DFT results

a free-standing (001) film of 8 cation layers cut from tetragonal (P42/nmc) ZrO2, indexed on a 3.6 × 3.6 × 5.2 Å cell, with 2 × (O replaced by 2 F) on each face per 26 Å² cell | r2SCAN+rVV10 (remark: not checked against measurements; the film left that phase as it relaxed, and what it became depends on the search) | layer-averaged bond length for cation layer 1 (layer 1 outermost, both faces averaged): 2.152 Å | layer-averaged bond length for cation layer 2 (layer 1 outermost, both faces averaged): 2.151 Å | layer-averaged bond length for cation layer 3 (layer 1 outermost, both faces averaged): 2.166 Å | layer-averaged bond length for cation layer 4 (layer 1 outermost, both faces averaged): 2.163 Å
substrate-free HfO₂ film with a thickness of 5 cation layers, cut parallel to the (111) plane of the polar Pca21 crystal, polar axis along c, 4 O per surface replaced by 2 F each, per 45 Å² cell | r2SCAN+rVV10 (remark: not checked against measurements) | avg. bond length (cation layer no. 1 from the +P surface): 2.083 Å | avg. bond length (cation layer no. 2 from the +P surface): 2.125 Å | avg. bond length (cation layer no. 3 from the +P surface): 2.122 Å | avg. bond length (cation layer no. 4 from the +P surface): 2.104 Å | avg. bond length (cation layer no. 5 from the +P surface): 2.090 Å
substrate-free Hf₀.₅Zr₀.₅O₂ film with a thickness of 8 cation layers, cut parallel to the (011) plane of the polar Pca21 crystal, polarization along c, alternating Hf and Zr planes, 3 O per 37 Å² cell on each surface replaced by 2 F each | r2SCAN+rVV10 (remark: not checked against measurements) | avg. bond length (cation layer no. 1 from the +P surface): 2.057 Å | avg. bond length (cation layer no. 2 from the +P surface): 2.149 Å | avg. bond length (cation layer no. 3 from the +P surface): 2.130 Å | avg. bond length (cation layer no. 4 from the +P surface): 2.130 Å | avg. bond length (cation layer no. 5 from the +P surface): 2.128 Å | avg. bond length (cation layer no. 6 from the +P surface): 2.125 Å